* WVN2 [P-6m2]: DFT-PBEsol formation enthalpy -0.92 eV per atom
* ZrSi3O8 [C222]: rSCAN (remark: doubtful: it includes the strain energy of another functional's geometry) formation enthalpy -2.83 eV per atom
* Sc3InN4 [C2/c]: PW91 (remark: doubtful: it includes the strain energy of another functional's geometry) formation enthalpy -1.60 eV per atom
* NiIrGeSi [Pmn21]: DFT-PBEsol formation enthalpy -0.54 eV per atom
* Al8Cu3Ru [C222]: DFT (LDA) formation enthalpy -0.25 eV per atom
* Ga4InP3As2 [R3m]: AM05 formation enthalpy -0.33 eV per atom
* Al4CuAg [P4/mmm]: PET-OMat-S (machine-learned potential) formation enthalpy 0.07 eV per atom
* NbTi2Ni2Si3 [Pm]: DFT (LDA) (remark: doubtful: it includes the strain energy of another functional's geometry) formation enthalpy -0.47 eV per atom
* SnCdO2 [P4/mmm]: DFT-PBE formation enthalpy -0.91 eV per atom
* nickel(II) telluride [P63/mmc]: DFT-PBEsol formation enthalpy -0.17 eV per atom; vs experiment: NiTe (NiAs type, P63/mmc): formation enthalpy = -8.52 kcal/mol (298 K)
* 15R-ZnS [R3m]: PBE+D3(BJ) (remark: doubtful: it includes the strain energy of another functional's geometry) formation enthalpy -0.91 eV per atom; vs experiment: ZnS (phase not stated): formation enthalpy = -48.5 kcal/mol (298 K)
* TaSnS2 [P63/mmc]: DFT-PBE formation enthalpy -0.85 eV per atom